optB88-vdW//rev-vdW-DF2 run on reaction Ru(C2H5)Cp(CO)2* + O* → Ru(cyclo[CCHCHCHCH])(C2H5)(CO)2* + OH* on Ru(0001) (remark: this method puts whole depositions too far uphill; a ligand is bound by another atom than usual) finished: surface reaction energy ΔE, each adsorbate in its own cell = -0.75 eV
RPBE//r2SCAN+rVV10 run on Mo(110) with a terrace F density of 0.9 per nm², etch step *MoO + *F → MoOF(g) (the Mo is an adatom, and takes F from the terrace), lateral cell area of 1.12 nm² (remark: not checked against measurements; a higher saddle may lie on the way; the open-shell product is less sure) finished: effective barrier including desorption, defined as the largest rise from any state to a later state = 4.05 eV
DD-r2SCAN run on monoclinic IGZO (InGaZnO₄) (#10), W(In)–Vac(Zn) pair, ordered cations, ground-state configuration in each charge state (remark: the supercell may bias an open shell's anisotropy; not checked against measurements) finished: change in formation energy per unit tensile biaxial strain in the (001) plane for charge state +2 with the Fermi level at the valence band maximum = 207 meV/%, slope of defect formation energy vs. tensile strain, uniaxial stress along [100], charge +2, Fermi level at the valence band edge = 0 meV/%
r2SCAN-D4//ωB97X-D3(BJ) run on bimolecular gas-phase abstraction step H + YCl₃ → YCl₂ + HCl (remark: the same calculation in ωB97M-V missed its lab check on activation energies; the saddle lies below the separated products) finished: ΔH‡ (298 K, doublet path, vs. separated reactants) = 46.4 kJ/mol
r2SCAN run on alpha-quartz silica, B(Si)–Hᵢ pair, charge 0, C1 symmetry, local vibrational mode: the 3rd highest of 7 finished: fractional contribution of the defect's boron atom to the kinetic energy of the mode = 0.50, mode kinetic energy fraction on O at 1.37 Å from the defect B atom (higher value of 2 such neighbors) = 0.15, normalized kinetic energy distribution (KED) weight in the mode for a neighboring O atom 1.38 Å away from the defect's B = 0.13, fraction of the mode's kinetic energy on an O atom 1.37 Å from the defect's B (smaller fraction of 2 such atoms) = 0.07, vibration angle of the defect's B atom with respect to the c-axis = 66 deg
PBEsol (partly with r2SCAN force constants) + T-matrix and Boltzmann transport run on B3 aluminum arsenide, Cuᵢ defect, q = +1, defect density 1×10²⁰ cm⁻³, RTA at 300 K, without phonon-carrier scattering (remark: the same calculation in r2SCAN missed its lab check on dopants that give free carriers; the defect's scattering is probably a little low) finished: ν at 50% cumulative κ_L = 1.4 THz, phonon mean-free-path threshold below which 50% of heat conduction occurs = 200 nm
optB88-vdW//rev-vdW-DF2 run on CHF₂ adsorbate on Rh(111) (remark: the same calculation in rev-vdW-DF2 missed its lab check) finished: formation energy relative to HF(g), CH₄(g) and H₂(g) = 1.64 eV
RPBE+D4 run on interstitial N at the coincidence interface of C54 TiSi2(001) with two sheets of graphene, one solute atom per 0.59 nm², matched at 1:4 surface cells, rotated by 0.1°, graphene strained by -2.8% and -3.4%, with a the shortest axis and c the longest (remark: the same calculation in r2SCAN missed its lab check; an idealized interface, with no sites tried inside the graphene) finished: Rice-Wang ΔW_sep per solute, solute retained on the cleaved TiSi₂ surface (< 0 embrittling) = -0.48 eV
HSE06+D3(BJ)//r2SCAN+rVV10 run on 2-atom Ag cluster on H-passivated Si(111) with one H per surface Si atom, not reacted with the substrate (remark: the same calculation in r2SCAN+rVV10 missed its lab check) finished: energy of the heaped or upright form less the flat-lying form = -0.09 eV
r2SCAN run on tetragonal (P42/nmc) ZrO2 with La on 6.25% of the cation sites and compensating vacancies on 1.56% of the O sites, clamped to the polar phase's (111) plane at +3% biaxial strain, in its own lowest orientation, one quasi-random Zr30La2O63 cell (remark: not checked against measurements; the tetragonal cell is distorted, and is tetragonal only on average) finished: shortest axis of the pseudocubic unit cell = 5.185 angstrom, intermediate-length cell edge in the pseudocubic setting = 5.197 angstrom, longest edge of the pseudocubic cell = 5.319 angstrom
HSE06 (relaxed in HSE06) run on interstitial O₂ in an amorphous In–Ga–Zn oxide with atomic ratio In:Ga:Zn = 4:2:3, at a void-edge site hosting molecular O₂ (S = 1) at q = 0, neither O coordinated to a metal, E_F = E_C, O₂ gas reference (remark: a learned potential made the glass; not checked against measurements, and a related check on crystals missed; without dispersion; one site in one model) finished: defect formation energy, q = 0 = 0.88 eV, defect formation energy, q = -1 = -0.16 eV, defect formation energy, q = -2 = -0.68 eV
r2SCAN-D4//ωB97X-D3(BJ) run on gas-phase electron-impact dissociative ionization e + FeI(CO)₃ → Fe(CO)₃⁺ + I + 2e (remark: not checked against measurements; a ground state's spin is unsure) finished: thermochemical onset at 0 K = 10.28 eV
CCSD(T)//PBE0-D3(BJ) run on gas-phase reaction V(NtBu)Br3 → V(NtBu)Br2 + Br finished: reaction enthalpy for bond cleavage at 298 K = 285.6 kJ/mol
rev-vdW-DF2 run on surface reaction Al(C₂H₅)Cl_ads → AlCl_ads + C₂H₅_ads at the Al/Ni-terminated (110) surface of NiAl finished: r(Al···C) of the scissile bond in the transition structure = 3.05 angstrom, absolute value of the transition-state imaginary frequency, frozen slab = 40 cm⁻¹, q_ads(TS), net Bader charge = 0.04 e, zero-point energy correction to the forward activation energy = -0.03 eV
transition-state theory on r2SCAN+rVV10 run on bare Cu(111) surface, reaction HfCp(NMe2)3 → C11H22HfN3* + H* (by C-H scission; HfCp(NMe2)3 = (cyclopentadienyl)tris(dimethylamido)hafnium) at a full inhibitor layer of 2,2,6,6-tetramethyl-3,5-heptanedione (enol) (bound by Hthd → C11H19O2* + ½ H2; 1.3 per nm²), less one molecule per cell,, lateral cell area 1.48 nm², under 10 Pa of gas (remark: not checked against measurements; a product has no bond to the surface, and might desorb; assumes that the H is carried off; the inhibitors move aside, over an unknown barrier; with estimated vibrations) finished: log10 of net reaction events per site per second at 150 °C, disregarding competing reactions = 4.1, log10 of net reaction events per site per second at 250 °C, disregarding competing reactions = 4.0, log10 of net reaction events per site per second at 350 °C, disregarding competing reactions = 3.7
LAK on r2SCAN geometries run on amorphous In-Ga-Zn-O (In:Ga:Zn = 5:1:3), Zn atom (bonded to 4 O at 1.93 to 2.09 Å), melt-quench model no. 2, without defects (remark: such values missed their lab check; a learned potential made the glass) finished: ⁶⁷Zn NMR quadrupolar coupling parameter C_Q = 24.2 MHz